Computed values

Compound; Space group; Case; Functional; Remark; Result
ScIn2Al3N6; P3m1; -; RPBE; -; hole eff. mass (directional harmonic avg.) 0.536 mₑ
Ba2SrPbSn4O12; I4/mmm, no. 139; -; PBE; doubtful; hole eff. mass (directional harmonic avg.) 1.089 mₑ
indium monotelluride; R3m, no. 160; two-dimensional crystal, 1 layer; LDA; -; hole eff. mass (directional harmonic avg.) 3.400 mₑ
Al4PAs2Sb; R3m, no. 160; -; PBEsol; -; "hole eff. mass (directional harmonic avg.) 0.266 mₑ; arithmetic mean of the Voigt and Reuss shear moduli 37.12 GPa; modulus of elasticity (Hill average) 94.42 GPa; stiffness matrix element C11 124.8 GPa; stiffness matrix element C12 43.35 GPa"
2H-tin(IV) sulfide; P-3m1, no. 164; -; PBE+D3(BJ); -; hole eff. mass (directional harmonic avg.) 0.669 mₑ
Ba4ZrTiSn2O12; I4/mmm, no. 139; -; PBE; doubtful; hole eff. mass (directional harmonic avg.) 1.421 mₑ
Ca2I3Br; C2/m, no. 12; -; PBEsol; -; "hole eff. mass (directional harmonic avg.) 0.804 mₑ; mixing energy relative to CaBr2 and CaI2 in the Pnnm structure 6.877 meV/atom"
Mg7CdZn2S6Se4; P1, no. 1; -; TASK; -; hole eff. mass (directional harmonic avg.) 0.869 mₑ
In2SeS; P63mc, no. 186; -; PBE+D3(BJ); -; "hole eff. mass (directional harmonic avg.) 0.202 mₑ; arithmetic mean of the Voigt and Reuss shear moduli 14.82 GPa; modulus of elasticity (Hill average) 37.85 GPa; stiffness matrix element C11 67.58 GPa; stiffness matrix element C12 22.11 GPa"
Hg3Mg3Se4S2; Cm, no. 8; -; LDA; doubtful: the gap is so narrow that the bands may be inverted; hole eff. mass (directional harmonic avg.) 0.119 mₑ
LaYTa2O8; C2, no. 5; -; PBE; -; hole eff. mass (directional harmonic avg.) 2.029 mₑ
Sn2Ge2SSe3; Pm; sheet, 1 layer; rev-vdW-DF2; -; hole eff. mass (directional harmonic avg.) 0.237 mₑ
parascandolaite (potassium magnesium trifluoride); -; -; PBEsol; doubtful; hole eff. mass (directional harmonic avg.) 2.338 mₑ
Janus SnSSe; -; two-dimensional crystal, 3 layers; PBE+D3; -; hole eff. mass (directional harmonic avg.) 0.396 mₑ
CsYHgSe3; Cmcm, no. 63; -; r²SCAN; -; hole eff. mass (directional harmonic avg.) 0.492 mₑ
BaCa2F6; Immm, no. 71; -; PBE; doubtful; hole eff. mass (directional harmonic avg.) 3.515 mₑ
MgCd2Zn3O6; R3, no. 146; -; LDA; -; hole eff. mass (directional harmonic avg.) 0.412 mₑ
BiSbSeSTe; Cm; -; mBJ; -; hole eff. mass (directional harmonic avg.) 0.274 mₑ
Mg2CdHgI8; Pm, no. 6; -; PBE+D3; -; hole eff. mass (directional harmonic avg.) 1.180 mₑ
ScInSi2O7; C2, no. 5; -; PBE; -; "hole eff. mass (directional harmonic avg.) 2.434 mₑ; arithmetic mean of the Voigt and Reuss shear moduli 65.20 GPa; modulus of elasticity (Hill average) 171.3 GPa"
2H-WSSe; P63mc; -; LDA (VWN); -; hole eff. mass (directional harmonic avg.) 0.715 mₑ
Zn6SeS2Te3; P31m; -; PBEsol; -; "hole eff. mass (directional harmonic avg.) 0.220 mₑ; arithmetic mean of the Voigt and Reuss shear moduli 26.40 GPa; modulus of elasticity (Hill average) 68.86 GPa; maximum zone-centre vibrational frequency of the computational cell 301.3 cm^-1; mixing energy relative to Zn2SeTe and Zn2STe in the P3m1 structure -1.473 meV/atom"
In2Ga2MgCdO8; Cm, no. 8; -; LDA; doubtful; hole eff. mass (directional harmonic avg.) 3.697 mₑ
ScGaO3; C2/m, no. 12; -; PBEsol; doubtful; hole eff. mass (directional harmonic avg.) 1.356 mₑ